{"formula": "Ba2MgMoO6", "sg": "Fm-3m", "xc": "r²SCAN", "bulk modulus [GPa]": 134}
{"formula": "sulvanite-type copper tantalum telluride", "xc": "r²SCAN", "bulk modulus [GPa]": 34}
{"formula": "B1 Li1 Mg1 N2", "sg": "I-4m2", "xc": "r²SCAN", "bulk modulus [GPa]": 87}
{"formula": "Al16 Pd7 Sc6", "sg": "Fm-3m", "xc": "r²SCAN", "bulk modulus [GPa]": 123}